m-hafnium(IV) oxide, Oᵢ-Ti_Hf, charge +2, atom: Hf with 8 O at 2.06 to 2.70 Å, 2.7 Å from the defect by r2SCAN meta-GGA -> Bader charge of Hf (ground state) 2.67 e, change in the Bader charge of Hf (from the perfect crystal) 0.02 e